Computed values

Crystal, Case, Functional, Remark, Result
elementary step H₂O* → OH* + H* on C₆H₆-covered Mo(110) with 1.7 preadsorbed C₆H₆ per nm², slab area 1.75 × 10⁻¹⁴ cm² per cell, r²SCAN+rVV10//rev-vdW-DF2, the same calculation in rev-vdW-DF2 missed its lab check on clean surfaces' barriers, "activation energy from the adsorbed reactant 0.38 eV; reverse barrier height, Eb,rev, from products at infinite separation on the surface 1.91 eV"
reaction Rh(C2H4)2(acac)* → Rh(CH3C(O)CHC(CH2)O)(C2H4)2* + H* on Rh(211) precovered with 11.2 B per nm², "1.78 nm² cell, acac: acetylacetonate", r²SCAN+rVV10//rev-vdW-DF2, the same calculation in rev-vdW-DF2 missed its lab check on clean surfaces' barriers; the slab's lower magnetic state isn't used, activation energy from the adsorbed reactant 0.64 eV; ETS relative to the gas-phase reactant -2.65 eV
surface reaction Al(CH₃CH(CH₂)CH₃)(acac)(ads) → Al(acac)(ads) + CH₃CH(CH₂)CH₃(ads) on the Al/Ru termination of RuAl(110), acac: acetylacetonate, RPBE//rev-vdW-DF2, -, activation energy from the adsorbed reactant 0.55 eV